compound  space group  system  method  result
(100) Co₂GeSi surface  P2₁, No. 4  spin polarization neglected  DFT (r2SCAN)  E_vac − EF 4.57 eV
Cu2GaGe  P-3m1  -  DFT (r2SCAN)  density 7.32 g/cc; formation energy with respect to competing phases 58 meV atom⁻¹; atomisation energy per atom 3.66 eV per atom; Fermi-level density of states 0.17 per eV per atom
TlRuO₃  Fd3̄m, No. 227  -  DFT (r2SCAN)  maximum on-site magnetic moment 1.04 μB; μ_0M_s 0.00 T; magnitude of the spin polarisation P at the Fermi energy 0.00 %; E(lowest non-FM order) − E(FM) -67 meV per magnetic atom
TeSeO4  P21  -  diffusion Monte Carlo on cohesion (with LDA's fixed nodes, against r2SCAN+rVV10)  change in cohesive energy on going from DFT to diffusion QMC -0.29 eV per atom
LiAg2VO4  I-42m  -  DFT (r2SCAN)  formation energy from the elements -1.66 eV per atom
LiTa12O12  P4/mmm  -  DFT (PBEsol)  density 13.20 g/cc; formation energy with respect to competing phases 65 meV atom⁻¹; Fermi-level density of states 0.35 per eV per atom
Mn₆Fe₂W₃O₁₈  P1, No. 1  -  r2SCAN+U  maximum on-site magnetic moment 4.13 μB; μ_0M_s 0.70 T; E(lowest non-FM order) − E(FM) -87 meV per magnetic atom
GeBN₂Cl  P1, No. 1  -  r2SCAN+rVV10  density 2.84 g/cc; formation energy with respect to competing phases 44 meV atom⁻¹; atomisation energy per atom 5.15 eV per atom
Sc₂BiTe  P6₃/mmc, No. 194  -  r2SCAN, at 300 K with vibrations  vibrationally corrected r²SCAN volume at 300 K 26.76 Å³/atom
(310) Mo₃Fe surface  Pm3̄n, No. 223  -  DFT (PBEsol)  specific surface energy 3.30 J/m²
MgSb₂SiTe₆  P1̄, No. 2  -  r2SCAN+rVV10  density 5.60 g/cc; formation energy with respect to competing phases 38 meV atom⁻¹; atomisation energy per atom 3.00 eV per atom; Fermi-level density of states 0.41 per eV per atom
Y5N4  R-3m  -  DFT (r2SCAN)  formation energy from the elements -1.73 eV per atom
ScCoPdSn  P4/nmm, No. 129  -  DFT (r2SCAN)  modulus of rigidity (G) 60 GPa; elastic modulus 156 GPa
Mn2Cu  Fmmm  -  DFT (r2SCAN)  maximum on-site magnetic moment 3.69 μB; μ_0M_s 0.00 T; magnitude of the spin polarisation P at the Fermi energy 0.00 %; E(lowest non-FM order) − E(FM) -170 meV per magnetic atom
Al4SiC2  P3m1  -  DFT (r2SCAN)  formation energy from the elements -0.07 eV per atom
BaSrBiF₇  C2/m, No. 12  spin polarization neglected  DFT (r2SCAN)  density 5.88 g/cc; atomisation energy per atom 4.82 eV per atom